DFT results

Task: estimate the r2SCAN meta-GGA result for tetragonal SnP.
Answer: root mean square Fermi speed 1.39 ×10⁶ m/s, coupling weighted logarithmic mean phonon energy 18 meV, coupling weighted root mean square phonon energy 23 meV, lambda times mean square phonon energy 190 meV², phonon energy below which half of lambda lies 24 meV and highest phonon energy 36 meV

Q: What does r2SCAN meta-GGA give for Zr8N5 [P-4m2, tetragonal]?
A: The root mean square Fermi speed is 0.41 ×10⁶ m/s, the coupling weighted logarithmic mean phonon energy is 25 meV, the coupling weighted root mean square phonon energy is 36 meV, the lambda times mean square phonon energy is 500 meV², the phonon energy below which half of lambda lies is 23 meV and the highest phonon energy is 69 meV.

Q: What does r2SCAN meta-GGA give for Ga6ZnBa [P4/mmm, tetragonal]?
A: The root mean square Fermi speed is 0.96 ×10⁶ m/s, the coupling weighted logarithmic mean phonon energy is 11 meV, the coupling weighted root mean square phonon energy is 14 meV, the lambda times mean square phonon energy is 96 meV², the phonon energy below which half of lambda lies is 11 meV and the highest phonon energy is 27 meV.

Task: estimate the PBEsol+SOC result for SnMoNb2 [P4_2/mmc, tetragonal].
Answer: root mean square Fermi speed 0.27 ×10⁶ m/s, coupling weighted logarithmic mean phonon energy 19 meV, coupling weighted root mean square phonon energy 21 meV, lambda times mean square phonon energy 200 meV², phonon energy below which half of lambda lies 21 meV and highest phonon energy 33 meV

Task: estimate the r2SCAN meta-GGA result for tetragonal GeP [I4mm, tetragonal].
Answer: root mean square Fermi speed 1.52 ×10⁶ m/s, coupling weighted logarithmic mean phonon energy 22 meV, coupling weighted root mean square phonon energy 26 meV, lambda times mean square phonon energy 230 meV², phonon energy below which half of lambda lies 25 meV and highest phonon energy 43 meV

Task: estimate the PBEsol+SOC result for Ir2Si [Pnma, orthorhombic].
Answer: root mean square Fermi speed 0.28 ×10⁶ m/s, coupling weighted logarithmic mean phonon energy 16 meV, coupling weighted root mean square phonon energy 19 meV, lambda times mean square phonon energy 160 meV², phonon energy below which half of lambda lies 14 meV and highest phonon energy 50 meV

Q: What does DFT (PBEsol) give for keithconnite (Pd20Te7)?
A: The root mean square Fermi speed is 0.28 ×10⁶ m/s, the coupling weighted logarithmic mean phonon energy is 7.7 meV, the coupling weighted root mean square phonon energy is 11 meV, the lambda times mean square phonon energy is 61 meV², the phonon energy below which half of lambda lies is 7.9 meV and the highest phonon energy is 25 meV.